DFT results

5-layer stack of BN in Ab Bc Cb Ac Cb stacking, sites lettered from the bottom, anions in capitals
functional: rev-vdW-DF2
remark: not checked against measurements
mean electrostatic potential at layer 2's atoms minus layer 1's (from the bottom): 161.0 mV
mean electrostatic potential at layer 3's atoms minus layer 2's (from the bottom): 1.4 mV
mean electrostatic potential at layer 4's atoms minus layer 3's (from the bottom): -135.7 mV
mean electrostatic potential at layer 5's atoms minus layer 4's (from the bottom): 103.0 mV

5-layer stack of MoS2 in AbA CaC AbA BaB AcA stacking, sites lettered from the bottom, anions in capitals
functional: LDA
remark: not checked against measurements
mean electrostatic potential at layer 2's atoms minus layer 1's (from the bottom): 94.4 mV
mean electrostatic potential at layer 3's atoms minus layer 2's (from the bottom): -81.6 mV
mean electrostatic potential at layer 4's atoms minus layer 3's (from the bottom): -1.8 mV
mean electrostatic potential at layer 5's atoms minus layer 4's (from the bottom): -93.8 mV

AbA-BcB-CbC-BcB-stacked 4-layer WS2, sites lettered from the bottom, anions in capitals
functional: r2SCAN+rVV10
remark: not checked against measurements
mean electrostatic potential at layer 2's atoms minus layer 1's (from the bottom): -47.0 mV
electron transfer upward from layer 1 to layer 2: 1.62 ×10¹² cm⁻²
mean electrostatic potential at layer 3's atoms minus layer 2's (from the bottom): -0.6 mV
electron transfer upward from layer 2 to layer 3: -0.02 ×10¹² cm⁻²
mean electrostatic potential at layer 4's atoms minus layer 3's (from the bottom): -6.9 mV
electron transfer upward from layer 3 to layer 4: 0.06 ×10¹² cm⁻²

7-layer stack of H-MoTe2 in AbA BcB CaC AbA BcB CaC AbA stacking, sites lettered from the bottom, anions in capitals
functional: r2SCAN+rVV10
remark: not checked against measurements
mean electrostatic potential at layer 2's atoms minus layer 1's (from the bottom): -44.6 mV
electron transfer upward from layer 1 to layer 2: 1.44 ×10¹² cm⁻²
mean electrostatic potential at layer 3's atoms minus layer 2's (from the bottom): -52.9 mV
electron transfer upward from layer 2 to layer 3: 1.57 ×10¹² cm⁻²
mean electrostatic potential at layer 4's atoms minus layer 3's (from the bottom): -53.4 mV
electron transfer upward from layer 3 to layer 4: 1.58 ×10¹² cm⁻²

WSe2 multilayer with 4 layers in AbA BaB AbA BaB registry, sites lettered from the bottom, anions in capitals
functional: rev-vdW-DF2 with spin-orbit coupling
remark: not checked against measurements
mean electrostatic potential at layer 2's atoms minus layer 1's (from the bottom): 9.3 mV
mean electrostatic potential at layer 3's atoms minus layer 2's (from the bottom): 0.0 mV
mean electrostatic potential at layer 4's atoms minus layer 3's (from the bottom): -9.3 mV

4-layer stack of InSe in AbbA BccB CaaC AccA stacking, sites lettered from the bottom, anions in capitals
functional: r2SCAN+rVV10
remark: not checked against measurements
mean electrostatic potential at layer 2's atoms minus layer 1's (from the bottom): 12.7 mV
electron transfer upward from layer 1 to layer 2: 0.19 ×10¹² cm⁻²
mean electrostatic potential at layer 3's atoms minus layer 2's (from the bottom): -1.6 mV
electron transfer upward from layer 2 to layer 3: 0.32 ×10¹² cm⁻²
mean electrostatic potential at layer 4's atoms minus layer 3's (from the bottom): -13.5 mV
electron transfer upward from layer 3 to layer 4: 0.10 ×10¹² cm⁻²

5-layer stack of GaSe in AbbA BccB AbbA BccB AbbA stacking, sites lettered from the bottom, anions in capitals
functional: rev-vdW-DF2 with spin-orbit coupling
remark: not checked against measurements
mean electrostatic potential at layer 2's atoms minus layer 1's (from the bottom): -13.2 mV
mean electrostatic potential at layer 3's atoms minus layer 2's (from the bottom): 27.6 mV
mean electrostatic potential at layer 4's atoms minus layer 3's (from the bottom): -27.6 mV
mean electrostatic potential at layer 5's atoms minus layer 4's (from the bottom): 13.2 mV

MoSe2 (4 ML, layer sequence AbA BcB CbC BaB), sites lettered from the bottom, anions in capitals
functional: rev-vdW-DF2 with spin-orbit coupling
remark: not checked against measurements
mean electrostatic potential at layer 2's atoms minus layer 1's (from the bottom): -43.0 mV
mean electrostatic potential at layer 3's atoms minus layer 2's (from the bottom): -2.5 mV
mean electrostatic potential at layer 4's atoms minus layer 3's (from the bottom): -61.6 mV

a stack of α-In2Se3-type Ga2Se3 (fourfold side up), α-In2Se3-type Ga2Se3 (fourfold side down) and α-In2Se3-type Ga2Se3 (fourfold side up) (bottom to top) in AcBbA BcCaB CbAaC stacking, sites lettered from the bottom, anions in capitals
functional: rev-vdW-DF2
remark: not checked against measurements
mean electrostatic potential at layer 2's atoms minus layer 1's (from the bottom): -14.6 mV
mean electrostatic potential at layer 3's atoms minus layer 2's (from the bottom): 51.1 mV

3-layer GaS with AbbA BccB CaaC stacking, sites lettered from the bottom, anions in capitals
functional: LDA
remark: not checked against measurements
mean electrostatic potential at layer 2's atoms minus layer 1's (from the bottom): -18.3 mV
mean electrostatic potential at layer 3's atoms minus layer 2's (from the bottom): -28.7 mV